formula & space group & theory & formation energy [eV per atom] \\
\hline
CaLa3Te4 & #194 & r2SCAN meta-GGA & -1.81 \\